DFT results

CuZnSe2 (#122) by r2SCAN, from the optical spectrum → plasma frequency of the Drude term 3.64 eV